First-principles data

- gallium telluride (GaTe), nanosheet: PBEsol (remark: without LO-TO splitting) highest-frequency Γ mode without LO–TO splitting 288 1/cm
- ordered W0.5Mo0.5Te2 (space group Pmma, No. 51), uniaxial strain ∥ [001]: +1%: PBE0@PBE calculated minimum direct band gap 1.941 eV
- InB2P2As (space group I-4m2): PBEsol bulk modulus 113 GPa
- La-Ir compound LaIr3 (space group R-3m, No. 166), external pressure of 16 GPa: PET-OMat-S (machine-learned potential) volume 17.5 A^3/atom